Calculated properties

HSE06 hybrid DFT run on (010) GaHf₅ surface (No. 65), thickness t = 6.5 Å finished: work function = 3.9 eV
DFT (PBEsol) run on chi-Co₃W, point defect Ga_{Co}, 8.33% Ga-doped finished: net spin moment of the cell = 0.001 μB, largest spin moment on one atom = 0.000 μB
rMS-RPBEl run on Al₈NiY₂ (No. 123), neutral point defect Al_{Y}, 33-site supercell, all Δμ = 0 relative to the elemental phases (remark: doubtful: it includes the strain energy of another functional's geometry) finished: formation energy = 2.4 eV
DFT (PBEsol) run on Cd2AlIn3O8 (R-3m) finished: bulk modulus = 147 GPa